Computed values

r²SCAN+D3(BJ) run on orthorhombic ordered ScOCl0.5Br0.5 [No. 25], two-dimensional crystal, 3 monolayers finished: cleavage energy = 0.2 J/m2
GGA-PBEsol run on MgSiO3 post-perovskite [Cmcm], Cr substituting for Si, 16.7% Cr finished: net spin moment of the cell = 2 μB, largest spin moment on one atom = 1.726 μB
HSE06 run on HfSbS4, F substituting for S (next to 2 Hf and 1 Sb) in a sheet, 1 in 24 finished: density of states within about 0.4 eV of the Fermi level = 0.129 states/eV per atom
r²SCAN run on CoCuAl [P21/m], neutral Cu-on-Co antisite, 24-atom cell finished: mean outward shift of the defect site's first shell of neighbours = 0.006 Å, largest shift of a host atom = 0.066 Å
GGA-PBEsol run on tetragonal GeHgK2Se4 [No. 121] (remark: without LO-TO splitting) finished: highest zone-center phonon frequency = 264 cm-1
GGA-PBEsol run on Tl2MnBrCl5 [I4mm] finished: bulk modulus = 21 GPa
GGA-PBEsol run on KIrS2 [R3m], (11-20) surface, 12.9 Å film finished: surface energy = 1.0 J/m2
r²SCAN run on scheelite O4SrW, Hf_W center, doped with 25% hafnium finished: lattice constant c = 11.68 Å, change in volume per atom = -0.862 %
vdW-DF3-opt1 run on rhombohedral W7Co6 intermetallic [No. 166], (10-11) surface, 12.2 Å slab finished: work function = 4.8 eV
HSE03 run on tetragonal Mn4Pd5Ag intermetallic [No. 123], Fe_Mn center (next to 1 Ag, 5 Mn and 8 Pd), doped with 25% iron (remark: not the ground state) finished: density of states within about 0.4 eV of the Fermi level = 0.339 states/eV per atom, spin polarisation near the Fermi level = -27.74 %, net spin moment of the cell = 18.45 μB, largest spin moment on one atom = 4.491 μB
LDA run on cubic perovskite Br3CdCs [No. 221] finished: mean electron effective mass = 0.13 m_e
GGA-PBEsol run on rhombohedral scandium zirconium nitride (Sc5Zr3N8) [No. 166], O_N center (next to 3 Sc and 3 Zr), on 1 of 16 sublattice sites finished: density of states within about 0.4 eV of the Fermi level = 0.215 states/eV per atom